Zn4Se3S in Pm-3m / r²SCAN / V/N 18.2 Å3/atom
In3Ga2As3Sb2 in R3m / PET-OMat-S+D3(BJ) (machine-learned potential) / V/N 28.8 Å3/atom
Hf2Ta2WC5 in Imm2 / PET-MAD-S 1.6 (machine-learned potential) / V/N 11.4 Å3/atom
Ga2Al3As4Sb in R3m / GGA-PBEsol / V/N 24.1 Å3/atom